DFT results

unsupported 3-cation-layer HfO2 (101) slab cleaved from the centrosymmetric orthorhombic Pbcn phase, indices in the a, b, c = 4.9, 5.7, 5.2 Å setting, adsorbate-free by one-shot HSE06 on r2SCAN+rVV10 orbitals and geometries (remark: not checked against measurements; the film left that phase as it relaxed, and what it became depends on the search; the k-mesh can miss a band edge) => two-surface average ionization energy (IE) 7.83 eV, mean of the top- and bottom-surface EAs 2.17 eV, calculated band gap E_g (counting any surface states) 5.67 eV
polar o-phase (Pca21) ZrO2 (100) film with 6 layers of metal ions and vacuum on both sides, polar axis along c, 1 O per surface replaced by 2 Cl each, per 26 Å² cell by one-shot HSE06 on r2SCAN+rVV10 orbitals and geometries (remark: not checked against measurements; the k-mesh can miss a band edge) => two-surface average ionization energy (IE) 8.96 eV, mean of the top- and bottom-surface EAs 3.99 eV, calculated band gap E_g (counting any surface states) 4.97 eV